Computed values

Calculations on BaAu$_{2}$PbO$_{4}$ [No. 12] (+1.5% biaxial strain in the (001) plane) with MACE-MPA-0 (machine-learned potential) yield an E(ε) − E(0) of 1.152 meV/atom and a half-trace of the in-plane stress tensor (compression negative) of 0.654 GPa. With WC, we obtain for a sheet of FeOCl (remark: not the ground state) an E$_{form}$ of -1.0 eV atom⁻¹.